| compound | space group | system | functional | remark | result |
|---|---|---|---|---|---|
| CoNi₂Ru₂ | I4mm | - | r2SCAN | - | DOS within ~0.2 eV of E_F 1.188 states/eV per atom; spin polarisation of the electronic states near the Fermi level -21.99 %; maximum spin magnetic moment on a single atom 1.778 μ_B |
| Mg3BeZn2S6 | Cm | - | PET-OMAD-S (machine-learned potential) | - | cell volume per atom 20 Å3/atom |
| GaSr₂Te₄ | P2₁/m | - | PET-OMAD-S (machine-learned potential) | - | Hill-averaged shear modulus G_H 14.14 GPa; Hill Young's modulus E_H 36.31 GPa; Voigt-Reuss-Hill Poisson ratio ν_VRH 0.284; longitudinal sound velocity v_l (polycrystalline) 2.904 km/s; S-wave velocity of the polycrystalline material 1.595 km/s; elastic-constant Debye temperature T_D 166.3 K |
| Ga₄NSb₃ | P3m1 | - | r2SCAN | - | DOS within ~0.2 eV of E_F 0.162 states/eV per atom |
| Cs2KTiF6 | Fm-3m | - | vdW-DF-cx | - | DOS within ~0.2 eV of E_F 0.823 states/eV per atom; spin polarisation of the electronic states near the Fermi level 100 %; maximum spin magnetic moment on a single atom 0.886 μ_B |
| black orthorhombic CsI₃Pb | - | +1.5% (001) biaxial strain, out-of-plane dimension fixed | PBEsol | - | strain energy E_s 1.070 meV/atom; average in-plane normal stress (+ tensile, − compressive) 0.436 GPa |
| Ag₆Bi₂C₄O₁₆S | Fd3̄ | - | MACE-MPA-0 (machine-learned potential) | - | lowest optical phonon frequency at Γ (imaginary shown as negative) -86.91 cm^-1 |
| BeSe | P63/mmc | at 2 GPa | HSE06 | - | volume change -1.979 % |
| SnSiMn6Ge4 | P6/mmm | - | r2SCAN | - | magnetization M 1.1 μ_B/atom |
| CsLa₂O₄Rb | P6̄m2 | - | optB88-vdW | - | bulk modulus B_0 72 GPa |
| Br₅IMg₂Mn | Cm | AFM, alternating (010) planes | vdW-DF2 | - | magnetization M 0.0 μ_B/atom |
| CdS₃Sn₂ | Cmmm | ordered variant in Amm2 | HSE06 | doubtful: it includes the strain energy of another functional's geometry | relative energy vs. I4/mmm ordering 22.81 meV/atom |
| Br₆SbSnTl | P312 | ε_biax = -1.2% in the (0001) plane | HSE06 | - | theoretical VBM–CBM gap 2.7 eV |
| Al₃InNP₃ | Pmm2 | - | PBEsol0 | - | theoretical VBM–CBM gap 2.3 eV |
| CaSe₂Y | P6₃/mmc | - | HSE06 | - | theoretical VBM–CBM gap 0.0 eV |
| BrIn | Cmcm | -4.5% (010) biaxial strain, out-of-plane dimension fixed | PBEsol | - | average nearest-neighbour interatomic distance 2.982 Å; shortest Br–neighbor distance in the first coordination shell 2.982 Å; longest Br–neighbour distance in the first coordination sphere 3.092 Å |